According to r2SCAN+rVV10, La$_3$SbN in #65 has a plasma frequency of 2.73 eV, a rms Fermi velocity of 3.51 ×10⁵ m/s, a resistivity times mean free path of 24.6 ×10⁻¹⁶ Ω m², a lowest plasma frequency of 2.02 eV, a highest plasma frequency of 3.47 eV and a resistivity times mean free path along best axis of 15.5 ×10⁻¹⁶ Ω m².
At the r²SCAN level, Y$_5$Ce$_3$N$_8$ in #166 shows a plasma frequency of 2.73 eV, a rms Fermi velocity of 3.59 ×10⁵ m/s, a resistivity times mean free path of 32.3 ×10⁻¹⁶ Ω m² and a spin polarisation of current of -41 %.